First-principles data

| crystal | symmetry | case | method | remark | result |
|---|---|---|---|---|---|
| trigonal GeBi2Sb2Te7 | No. 156 | ε_biax = -2.4% in the (0001) plane, all other strains zero | PBE0@PBE | doubtful: the step to a band edge, which was taken from another method's bands, may not hold here | theoretical smallest direct gap 0.863 eV |
| TiSiC2 | P3m1 | - | HSE06 hybrid DFT | - | theoretical band gap 1.6 eV |
| tetragonal ordered Hf0.25Zr0.5Ti0.25O2 | No. 82 | +2% strain along [110], no Poisson relaxation | DFT (PBEsol) | - | energy relative to the unstrained cell 3.444 meV/atom; uniaxial stress, positive in tension 5.410 GPa |
| tetragonal Sn2InTaO6 | No. 123 | - | mBJ | - | theoretical smallest direct gap 2.610 eV |
| tetragonal La2RuCuSb4 | No. 115 | -1% (100) biaxial strain | MACE-MPA-0 (machine-learned potential) | - | energy relative to the unstrained cell 1.455 meV/atom; mean in-plane stress, positive in tension -0.930 GPa |
| cubic CeNi4Cd | No. 216 | +1.5% strain along [001], no Poisson relaxation | PET-OMat-S (machine-learned potential) | - | lowest optical phonon at the zone centre (negative if imaginary) 103.8 cm⁻¹ |
| Mg2Zn3O5 | Imm2 | -1.5% biaxial strain in the (001) plane | PET-OMAD-S (machine-learned potential) | - | energy relative to the unstrained cell 1.833 meV/atom; mean in-plane stress, positive in tension -1.669 GPa |
| Ca2AuN | Fm-3m | at 10 GPa | r2SCAN meta-GGA | - | lattice constant a 6.471 Å; density 7.137 g/cm³; mean distance to the nearest neighbour 2.802 Å; shortest distance from Ca to its first shell of neighbours 2.802 Å; longest distance from Ca to its first shell of neighbours 2.802 Å; change in volume -10.54 % |